{"compound": "Ba2 Zn1", "system": "(110) surface slab, around 12 Å in thickness", "method": "HSE06", "DOS near EF (about ±0.2 eV) [states/eV per atom]": 0.838}
{"compound": "MgLaZn", "space_group": "P31m", "method": "PBEsol", "DOS near EF (about ±0.4 eV) [states/eV per atom]": 0.843}
{"compound": "VWRu", "space_group": "P4/nmm", "method": "PBEsol+DMFT", "max. long-lived d moment (PM state) [μB]": 0.122, "largest instantaneous d-shell magnetic moment [μB]": 1.773, "quasiparticle mass enhancement 1/Z": 1.175}
{"compound": "HfTiV2Ge2", "space_group": "Cmcm", "method": "MACE-MPA-0 (machine-learned potential)", "average volume per atom [Å³ per atom]": 16.0}
{"compound": "Al1 In2 Sb3 (010) surface", "space_group": "Cm", "system": "8.6 Å thin film", "method": "PBEsol", "DOS near EF (about ±0.2 eV) [states/eV per atom]": 0.426}
{"compound": "Ag6 Al1 (0001) surface", "space_group": "R-3", "system": "7.0 Å thin film", "method": "PBEsol", "work function Φ [eV]": 4.73}
{"compound": "O6 Pb1 Sc2 Zr1", "space_group": "Pmn2_1", "system": "F replacing O (F_O) (site 1 of 4), on 1 of 24 sublattice sites", "method": "r2SCAN", "total spin magnetic moment of the cell [μB]": 1, "largest local spin magnetic moment μ_spin [μB]": 0.197}
{"compound": "Ca1 F12 Sb2", "space_group": "P-1", "method": "r²SCAN+D3(BJ)", "formation energy from the elements [eV atom⁻¹]": -2.86}
{"compound": "Zr2NiSi2", "space_group": "C2/m", "system": "(010) surface, 7.7 Å film", "method": "HSE06", "work function Φ [eV]": 4.07}
{"compound": "Hg1 Mg1 S3 Zn1", "space_group": "C2", "system": "Sb replacing Hg (Sb_Hg), on 1 of 5 sublattice sites", "method": "PBEsol", "remark": "doubtful: it relaxed to a cell whose proportions differ from the given one's by over 8%", "substitution energy [eV]": 1.72}
{"compound": "Au1 Br6 Cs2 Mn1 (100) surface", "space_group": "I4/mmm", "system": "15.4 Å thin film", "method": "HISS", "VBM depth below vacuum [eV]": 7.27}
{"compound": "ordered SrGa1.5Al0.5", "space_group": "P-6m2", "system": "Si replacing Ga (Si_Ga) (site 2 of 3), on 1 of 12 sublattice sites", "method": "PBEsol", "DOS near EF (about ±0.4 eV) [states/eV per atom]": 0.463}
{"compound": "C1 P1 Ru2 Y1 (100) surface", "space_group": "Cmcm", "system": "5.6 Å thin film", "method": "HSE03", "remark": "doubtful: it includes the strain energy of another functional's geometry", "E_surf [J m-2]": 2.23}
{"compound": "Nb2Rh3Ni3", "space_group": "Pmmm", "method": "r2SCAN", "cell length a [Å]": 3.792, "length of lattice vector b [Å]": 3.803, "unit-cell parameter c [Å]": 7.390}
{"compound": "Ag1 Br1 Cl1", "system": "neutral vacancy on the Ag sublattice (V_Ag) in a sheet, 36-atom supercell", "method": "r2SCAN", "thickness d from the bottommost to the topmost atom [Å]": 3.190, "average outward displacement of the defect's nearest neighbors [Å]": 0.026, "maximum host-atom displacement [Å]": 0.210}
{"compound": "Co1 Fe6 Ni1 Pd8", "space_group": "Cmmm", "method": "HSE06", "DOS near EF (about ±0.4 eV) [states/eV per atom]": 0.312, "spin polarization near the Fermi level [%]": -39.10, "largest local spin magnetic moment μ_spin [μB]": 3.629}
{"compound": "La1 Pd1 Rh1 Si2", "space_group": "I-4m2", "system": "neutral vacancy on the Pd sublattice (V_Pd), 25-atom supercell", "method": "HSE06", "DOS near EF (about ±0.4 eV) [states/eV per atom]": 0.551}
{"compound": "Co1 Cu1 Ru2 (11-20) surface", "space_group": "P-6m2", "system": "7.8 Å thin film", "method": "r2SCAN", "E_surf [J m-2]": 2.45}
{"compound": "Sr2Zn2GeSn", "space_group": "P-6m2", "system": "(11-20) surface, 8.9 Å film", "method": "r²SCAN+rVV10", "VBM depth below vacuum [eV]": 3.60}
{"compound": "K3Na3BiSb", "space_group": "Cm", "method": "PBEsol", "average distance between Bi and its 11 nearest neighbours [Å]": 3.540, "average distance between Sb and its 11 nearest neighbours [Å]": 3.513}
{"compound": "Al2 As2 In1 Sb1", "space_group": "I-4m2", "system": "Ge replacing As (Ge_As), on 1 of 10 sublattice sites", "method": "revTPSS", "remark": "doubtful: it includes the strain energy of another functional's geometry", "substitution energy [eV]": 1.35}
{"compound": "LaZn5Ga2", "space_group": "Immm", "system": "(100) surface, 10.1 Å film", "method": "HSE06", "work function Φ [eV]": 4.14}
{"compound": "Mo2 Ta1 W2 (0001) surface", "space_group": "R-3m", "system": "4.6 Å thin film", "method": "HSE06", "remark": "doubtful: it includes the strain energy of another functional's geometry", "E_surf [J m-2]": 3.22}
{"compound": "ordered Sn0.1Ge0.2Si0.7", "space_group": "Imm2", "system": "Ga replacing Si (Ga_Si) (site 4 of 7), on 1 of 35 sublattice sites", "method": "PET-OMat-S (machine-learned potential)", "substitution energy [eV]": 0.09}
{"compound": "AgCNS", "space_group": "Pnnm", "system": "Hg substituting for Ag, 1 in 8", "method": "MS1", "remark": "doubtful: the moment doesn't fit the electron count, so bands are partly filled on this k-mesh", "total spin magnetic moment of the cell [μB]": 0.779, "largest local spin magnetic moment μ_spin [μB]": 0.258}
{"compound": "Au1 Ca4 N2 Sn1 (110) surface", "space_group": "Amm2", "system": "4.3 Å thin film", "method": "HSE06", "work function Φ [eV]": 3.17}
{"compound": "In8 Pd23 Si1", "space_group": "I-4m2", "method": "HSE12s", "DOS near EF (about ±0.4 eV) [states/eV per atom]": 0.283}
{"compound": "Cd1 F6 Ga1 In1", "space_group": "P312", "system": "S replacing F (S_F), on 1 of 18 sublattice sites", "method": "r2SCAN", "cell length a [Å]": 5.557, "unit-cell parameter c [Å]": 5.465, "mean nearest-neighbor distance dNN of the dopant site [Å]": 2.389, "ΔV/V (per-atom volumes) [%]": -2.913}
{"compound": "Cu1 Pt7", "space_group": "Fm-3m", "system": "Ag replacing Pt (Ag_Pt) (next to 12 Pt), on 1 of 28 sublattice sites", "method": "r2SCAN", "cell length a [Å]": 7.814, "average nearest-neighbor distance at the 12-coordinate dopant site [Å]": 2.773, "ΔV/V (per-atom volumes) [%]": 0.330}
{"compound": "Ba2Pt6BGe", "space_group": "R-3m", "system": "Cl substituting for B, 1 in 4", "method": "MACE-MPA-0 (machine-learned potential)", "substitution energy [eV]": 1.68}
{"compound": "Al2 Rh1 Zr1", "space_group": "P4/mmm", "method": "PBEsol", "DOS near EF (about ±0.4 eV) [states/eV per atom]": 0.559}
{"compound": "Fe3 Mn1 Pd1 Pt1", "system": "(110) surface slab, thickness ≈ 8 Å, indices referred to the ordered cell", "method": "vdW-DF2", "remark": "doubtful", "net spin moment [μB/atom]": 1.36}